Simulation summary

NaMgBr3 [P-6c2] by r2SCAN+rVV10 => in-plane (ab) hole effective mass 2.6 m_e, hole effective mass along c 3.6 m_e
C28H32MnN10O8 [P-1] by r2SCAN+rVV10 => mean net atomic charge of Mn from Bader analysis 1.55 e, mean net atomic charge of C from Bader analysis 0.30 e, mean net atomic charge of O from Bader analysis -0.76 e, mean net atomic charge of N from Bader analysis -0.89 e, mean net atomic charge of H from Bader analysis 0.16 e
KBa2Bi2O7 [I4mm] by DFT (r2SCAN) => atomic volume 16.9 Å^3/atom
brannerite O6PuTi2 by DFT (r2SCAN) => electron effective mass at 3° from the c axis 3.4 m_e, electron effective mass m_e* along the b direction 15 m_e, electron mass in a direction 3° away from the perpendicular to the b–c plane 17 m_e